Simulation summary

r²SCAN run on RhPt2Cu [I4/mmm] finished: ħω_p (intraband, unscreened) = 4.81 eV, unscreened plasma energy (minimum over polarisation directions) = 3.36 eV, localised surface plasmon Q factor (−ε1/ε2) for 633 nm light = 0.70, solar absorptance of an opaque sample = 27 %, daylight transmission at 10 nm thickness = 13 %, hyperbolic bandwidth = 0.00 eV
r²SCAN run on NiPt5 [P-62m] finished: ħω_p (intraband, unscreened) = 5.59 eV, unscreened plasma energy (minimum over polarisation directions) = 4.71 eV, localised surface plasmon Q factor (−ε1/ε2) for 633 nm light = 0.74, solar absorptance of an opaque sample = 26 %, daylight transmission at 10 nm thickness = 21 %, hyperbolic bandwidth = 0.00 eV